When Sc on Hf's site next to Ta on Hf's site in HfO2 (Pca21) is calculated with DFT (r2SCAN) (remark: some electrons of Sc_Hf–Ta_Hf(-8) may be the host's own; Sc_Hf–Ta_Hf(-8) may not be converged), the metastable (7-/8-) charge transition level above the VBM is 5.04 eV.